| crystal | space group | theory | occupation n_6s per Bi atom | occupied Bi 6s band center relative to the valence band maximum [eV] | occupation n_6p per Bi atom | occupied Bi 6p band center relative to the valence band maximum [eV] | occupation n_2p per C atom | occupied C 2p band center relative to the valence band maximum [eV] |
|---|---|---|---|---|---|---|---|---|
| Li2Bi(CO3)(PO4) | P21 | r²SCAN | 1.9 | -8.04 | 1.2 | -4.36 | 1.4 | -5.70 |